Computed values

We ran HSE06 on r2SCAN geometries on a Zn atom (bonded to 3 O; 3.76 Å from the defect) at interstitial H (charge +1; as a hydroxyl; nearest metals Ga at 2.3 Å, Zn at 2.6 Å, Ga at 2.7 Å, Zn at 2.9 Å and Zn at 3.1 Å) in amorphous Ga-Zn oxide (Ga:Zn = 1:5) (remark: such values missed their lab check; a learned potential made the glass) and found that its nuclear quadrupole coupling constant C_Q of ⁶⁷Zn is 50.0 MHz. When a Zn atom (bonded to 4 O; 2.68 Å from the defect) at interstitial H (charge +1; as a hydroxyl; nearest metals Zn at 2.2 Å, Ga at 2.4 Å, Zn at 2.6 Å, Zn at 2.7 Å and In at 2.7 Å) in a-InGaZnO$_4$ (cooling rate 270 K/ps) is calculated with LAK on r2SCAN geometries (remark: such values missed their lab check; a learned potential made the glass), the nuclear quadrupole coupling constant C_Q of ⁶⁷Zn is 23.4 MHz. When a Zn atom (bonded to 4 O; 2.99 Å from the defect) at interstitial H (charge -1; as a hydroxyl; nearest metals Zn at 2.3 Å, Zn at 2.5 Å, Zn at 2.6 Å, In at 2.7 Å and Zn at 3.0 Å) in indium zinc oxide (amorphous, 1 In per 3 Zn) is calculated with HSE06 on r2SCAN geometries (remark: such values missed their lab check; a learned potential made the glass; it may ionize in a larger cell; metals trap two of the electrons, and in HSE06 such forms are almost never as stable as charge +1), the nuclear quadrupole coupling constant C_Q of ⁶⁷Zn is 11.5 MHz. When a Zn atom (bonded to 4 O; 3.19 Å from the defect) at interstitial H (charge -1; as H on metal; nearest metals Zn at 1.6 Å, Zn at 1.7 Å, Zn at 2.7 Å, Zn at 2.7 Å and Zn at 2.8 Å) in indium zinc oxide (amorphous, 1 In per 5 Zn) is calculated with LAK on r2SCAN geometries (remark: such values missed their lab check; a learned potential made the glass; usually not the lowest form at this charge), the nuclear quadrupole coupling constant C_Q of ⁶⁷Zn is 18.2 MHz. We ran r2SCAN meta-GGA on a Zn atom (bonded to 4 O at 1.92 to 2.22 Å) in non-crystalline In–Ga–Zn oxide with [In]:[Ga]:[Zn] = 1:3:2 (defect-free, quenched sample 7) (remark: such values missed their lab check; a learned potential made the glass) and found that its nuclear quadrupole coupling constant C_Q of ⁶⁷Zn is 35.9 MHz and its EFG tensor asymmetry is 0.37. When a Zn atom (bonded to 4 O; 2.44 Å from the defect) at interstitial H (charge -1; as a hydroxyl; nearest metals Ga at 2.3 Å, Zn at 2.3 Å, Zn at 2.4 Å, Zn at 2.6 Å and Zn at 2.7 Å) in amorphous Ga-Zn oxide (Ga:Zn = 1:2) is calculated with HSE06 on r2SCAN geometries (remark: such values missed their lab check; a learned potential made the glass; metals trap two of the electrons, and in HSE06 such forms are almost never as stable as charge +1; includes a lasting rearrangement of the glass; the sign means little, as η is near 1), the nuclear quadrupole coupling constant C_Q of ⁶⁷Zn is -28.5 MHz. We ran r2SCAN meta-GGA on a Zn atom (bonded to 4 O; 3.17 Å from the defect) (the lower in coupling of 2 such) at an O vacancy holding two H (charge +2; as one H on metal and a hydroxyl; the missing O was bonded to 3 In and 1 Zn; nearest metals Zn at 1.9 Å, In at 2.2 Å, In at 2.2 Å, In at 2.7 Å and Zn at 3.3 Å) in amorphous In-Zn oxide (In:Zn = 1:1) (remark: such values missed their lab check; a learned potential made the glass; the structure isn't a minimum in HSE06) and found that its nuclear quadrupole coupling constant C_Q of ⁶⁷Zn is -18.4 MHz and its EFG tensor asymmetry is 0.27. When a Zn atom (bonded to 4 O at 1.90 to 2.23 Å) in non-crystalline In–Ga–Zn oxide with [In]:[Ga]:[Zn] = 4:2:3 (defect-free, quenched sample 6) is calculated with r2SCAN meta-GGA (remark: such values missed their lab check; a learned potential made the glass), the nuclear quadrupole coupling constant C_Q of ⁶⁷Zn is 30.8 MHz and the EFG tensor asymmetry is 0.81. We ran r2SCAN meta-GGA on a Zn atom (bonded to 4 O at 1.91 to 2.09 Å) in non-crystalline In–Ga–Zn oxide with [In]:[Ga]:[Zn] = 2:2:1 (defect-free, quenched sample 3) (remark: such values missed their lab check; a learned potential made the glass) and found that its nuclear quadrupole coupling constant C_Q of ⁶⁷Zn is 28.5 MHz and its EFG tensor asymmetry is 0.53. We ran LAK on r2SCAN geometries on a Zn atom (bonded to 4 O; 3.21 Å from the defect) at an O vacancy (charge 0; the missing O was bonded to 1 In and 2 Zn; nearest metals Zn at 1.6 Å, Zn at 1.7 Å, In at 1.9 Å, Zn at 3.0 Å and Zn at 3.0 Å) in non-crystalline In–Ga–Zn oxide with [In]:[Ga]:[Zn] = 1:3:6 (remark: such values missed their lab check; a learned potential made the glass; the sign means little, as η is near 1) and found that its nuclear quadrupole coupling constant C_Q of ⁶⁷Zn is 20.4 MHz. When a Zn atom (bonded to 5 O at 1.94 to 2.17 Å) in amorphous In-Ga-Zn oxide (In:Ga:Zn = 1:1:2) (defect-free, quenched sample 1) is calculated with r2SCAN with semicore states (remark: such values missed their lab check; a learned potential made the glass; the sign means little, as η is near 1), the nuclear quadrupole coupling constant C_Q of ⁶⁷Zn is 24.2 MHz. We ran LAK on r2SCAN geometries on a Zn atom (bonded to 4 O at 1.88 to 2.19 Å) in non-crystalline In–Ga–Zn oxide with [In]:[Ga]:[Zn] = 1:1:4 (defect-free, quenched sample 4) (remark: such values missed their lab check; a learned potential made the glass) and found that its nuclear quadrupole coupling constant C_Q of ⁶⁷Zn is -32.0 MHz. We ran r2SCAN meta-GGA on a Zn atom (bonded to 4 O; 2.78 Å from the defect) at an O vacancy (charge +2; the missing O was bonded to 1 In, 1 Ga and 2 Zn; nearest metals Zn at 2.0 Å, Ga at 2.1 Å, In at 2.3 Å, Zn at 2.8 Å and Zn at 3.0 Å) in non-crystalline In–Ga–Zn oxide with [In]:[Ga]:[Zn] = 5:1:6 (remark: such values missed their lab check; a learned potential made the glass) and found that its nuclear quadrupole coupling constant C_Q of ⁶⁷Zn is 22.3 MHz and its EFG tensor asymmetry is 0.62. When a Zn atom (bonded to 4 O; 3.12 Å from the defect) at an O vacancy holding two H (charge 0; as two H on metals; the missing O was bonded to 2 In and 2 Zn; nearest metals In at 2.1 Å, Zn at 2.2 Å, Zn at 2.3 Å, In at 2.3 Å and Zn at 3.3 Å) in indium zinc oxide (amorphous, 2 In per 1 Zn) is calculated with HSE06 on r2SCAN geometries (remark: such values missed their lab check; a learned potential made the glass), the nuclear quadrupole coupling constant C_Q of ⁶⁷Zn is -22.7 MHz. We ran HSE06 on r2SCAN geometries on a Zn atom (bonded to 4 O; 2.53 Å from the defect) at interstitial H (charge -1; as a hydroxyl; nearest metals Ga at 2.4 Å, Zn at 2.5 Å, Zn at 2.5 Å, Ga at 2.8 Å and In at 3.0 Å) in amorphous In-Ga-Zn oxide (In:Ga:Zn = 1:4:1) (remark: such values missed their lab check; a learned potential made the glass; it may ionize in a larger cell; metals trap two of the electrons, and in HSE06 such forms are almost never as stable as charge +1) and found that its nuclear quadrupole coupling constant C_Q of ⁶⁷Zn is 39.7 MHz. We ran LAK on r2SCAN geometries on a Zn atom (bonded to 4 O at 1.95 to 2.02 Å) in non-crystalline In–Ga–Zn oxide with [In]:[Ga]:[Zn] = 2:1:3 (defect-free, quenched sample 1) (remark: such values missed their lab check; a learned potential made the glass) and found that its nuclear quadrupole coupling constant C_Q of ⁶⁷Zn is 19.0 MHz. When a Zn atom (bonded to 4 O; 3.27 Å from the defect) at an O vacancy holding one H (charge -1; as H on metal; the missing O was bonded to 1 In, 1 Ga and 1 Zn; nearest metals Ga at 1.8 Å, Zn at 2.0 Å, In at 2.5 Å, Zn at 3.0 Å and Zn at 3.3 Å) in non-crystalline In–Ga–Zn oxide with [In]:[Ga]:[Zn] = 2:1:2 is calculated with r2SCAN meta-GGA (remark: such values missed their lab check; a learned potential made the glass; it may ionize in a larger cell; metals trap two of the electrons, and in HSE06 such forms are almost never as stable as charge +1; includes a lasting rearrangement of the glass), the nuclear quadrupole coupling constant C_Q of ⁶⁷Zn is 12.3 MHz and the EFG tensor asymmetry is 0.77. We ran r2SCAN with semicore states on a Zn atom (bonded to 5 O at 1.95 to 2.21 Å) in non-crystalline In–Ga–Zn oxide with [In]:[Ga]:[Zn] = 1:2:1 (defect-free, quenched sample 2) (remark: such values missed their lab check; a learned potential made the glass) and found that its nuclear quadrupole coupling constant C_Q of ⁶⁷Zn is -22.7 MHz.